Calculated properties

Q: What does DFT (r2SCAN) give for Ta5Nb in Cmmm?
A: The cell volume per atom is 18.0 Å³/atom.

Q: What does r2SCAN+rVV10 give for Fr2CaCl4 in I4/mmm?
A: The E_hull is 8 meV per atom, the D_calc is 4.16 g/cm³ and the formation energy with SOC is -2.548 eV/atom.

Task: estimate the DFT (r2SCAN) result for CoIrPt14 in Amm2.
Answer: n(Co 3d) per atom summed over filled states 7.5, barycentre of the filled part of the Co 3d band referenced to the Fermi energy -3.03 eV, n(Ir 5d) per atom summed over filled states 7.9, barycentre of the filled part of the Ir 5d band referenced to the Fermi energy -3.30 eV, n(Pt 5d) per atom summed over filled states 8.9 and barycentre of the filled part of the Pt 5d band referenced to the Fermi energy -3.50 eV

Q: What does r2SCAN+rVV10 give for YSnOSe2 in P4/nmm?
A: The T_vis of a 10 nm film is 77 %, the spectral extent of optical hyperbolicity is 1.23 eV and the average interband ε₂ between 800 and 2500 nm is 0.33.

Task: estimate the r2SCAN+U shifted to the HSE06 gap result for Ra2CoMoO6 in Fm-3m.
Answer: static refractive index n(0) 2.32, ε_inf 5.39, refractive index at a wavelength of 589 nm 2.45, νd 13, direct absorption onset at α = 1 μm⁻¹ 3.27 eV and calculated excess of the optical onset over the energy gap 0.23 eV

Task: estimate the DFT (r2SCAN) result for Ti8CoAu3 in P4/mmm.
Answer: Vzz at the Co nucleus -1.28 ×10²¹ V/m², electric field gradient asymmetry η at the cobalt nucleus 0.00, magnitude of the Co quadrupole coupling constant 13.0 MHz and Co NQR frequency ν_NQR (highest line) 2.78 MHz

Q: What does DFT (r2SCAN) give for Sc2MgIr5B2 in P4/mbm?
A: The ρ × λ (worst axis) is 26.6 ×10⁻¹⁶ Ω m².

Q: What does DFT (r2SCAN) give for Sr3AgO4 in P4/mmm?
A: The cell volume per atom is 16.1 Å³/atom.

Task: estimate the r2SCAN+rVV10 result for SrAu2Bi2 in I4/mmm.
Answer: plasma energy ħω_p 5.67 eV, RMS Fermi velocity 10.6 ×10⁵ m/s, ρ·λ 17.1 ×10⁻¹⁶ Ω m², plasma frequency along the direction where it is lowest 1.93 eV, maximum Drude plasma frequency 6.80 eV and resistivity scaling figure of merit ρλ for the best axis 12.0 ×10⁻¹⁶ Ω m²

Q: What does DFT (r2SCAN) give for CuAuAl2 in Pmm2?
A: The modulus of elasticity in shear is 41.0 GPa, the elastic modulus is 111 GPa, the Poisson ratio (ν) is 0.35, the D_calc is 8.78 g/cm³, the bulk modulus (K) is 117 GPa and the universal anisotropy is 2.5.

Q: What does DFT (r2SCAN) give for Li5Mg7 in C2/m?
A: The Im ε_inter at ħω = 3 eV is 4.1 and the Im ε_inter at ħω = 5 eV is 0.70.

Task: estimate the r2SCAN+rVV10 result for CsRb2YCl6 in P2_1/c.
Answer: normalized first moment of the occupied Cl 3p projected density of states about the VBM -0.84 eV

Q: What does DFT (r2SCAN) give for Hf2NbZn6 in P6/mmm?
A: The average interband ε₂ between 800 and 2500 nm is 27.

Task: estimate the DFT (r2SCAN) result for Ca4Ag2O in I4/mmm.
Answer: volume-normalised absorption cross-section of a small spherical particle in water over 400–700 nm 48 μm²/μm³ and volume-normalised absorption cross-section of a small spherical particle in water over 700–1350 nm 7.1 μm²/μm³

Task: estimate the r2SCAN shifted to the HSE06 gap result for Rb2PO3F in Pnma.
Answer: direct absorption onset at α = 1 μm⁻¹ 7.51 eV, calculated excess of the optical onset over the energy gap 1.27 eV, direct absorption onset at α = 10 μm⁻¹ 8.76 eV, α_dir(589 nm) 0.00 per μm and ideal solar cell efficiency η (thickness L = 0.5 μm, direct absorption) 0.0 %

Task: estimate the r2SCAN+rVV10 result for Li4IBrCl2 in Pmn21.
Answer: n(I 5p) per atom summed over filled states 5.7, normalized first moment of the occupied I 5p projected density of states about the VBM -0.51 eV, n(Br 4p) per atom summed over filled states 5.7, normalized first moment of the occupied Br 4p projected density of states about the VBM -1.45 eV, n(Cl 3p) per atom summed over filled states 5.8 and normalized first moment of the occupied Cl 3p projected density of states about the VBM -2.21 eV

Task: estimate the r2SCAN+rVV10 result for Rb2CaI2Br2 in I4/mmm.
Answer: cell volume per atom 40.9 Å³/atom

Task: estimate the r2SCAN+U result for Cu6CrO8 in Pm-3.
Answer: Vzz at the Cu nucleus -3.06 ×10²¹ V/m², electric field gradient asymmetry η at the copper nucleus 0.95, magnitude of the Cu quadrupole coupling constant 16.3 MHz, Cu NQR frequency ν_NQR (highest line) 9.27 MHz, Vzz at the Cr nucleus -0.82 ×10²¹ V/m² and electric field gradient asymmetry η at the chromium nucleus 0.00

Q: What does DFT (r2SCAN) give for MgTi5Ga3 in P6_3/mcm?
A: The density of states at the Fermi level is 0.74 per eV per atom.

Q: What does r2SCAN+rVV10 shifted to the HSE06 gap give for C18H13NO2 in P-1?
A: The principal refractive index at 589 nm (13° from a) is 1.75, the refractive index at 589 nm for light polarized at 40° to b is 1.90 and the refractive index at 589 nm at 34° to the c axis is 2.56.

Task: estimate the DFT (r2SCAN) result for W2AlB2 in P4/mbm.
Answer: bulk modulus K 304 GPa

Q: What does DFT (r2SCAN) give for Rh2ZnAl in Pmma?
A: The optical dielectric constant (real part, 633 nm) is -0.55 and the ε2 at 633 nm is 16.

Q: What does DFT (r2SCAN) give for BaSrPdSi3 in Fmmm?
A: The R(450 nm) is 36 %, the R(550 nm) is 32 %, the R(633 nm) is 37 % and the R(650 nm) is 39 %.

Task: estimate the r2SCAN+rVV10 result for RbBaPS4 in Pnma.
Answer: E_hull 0.0 meV per atom, cohesive energy (E_coh) 4.13 eV/atom and D_calc 3.29 g/cm³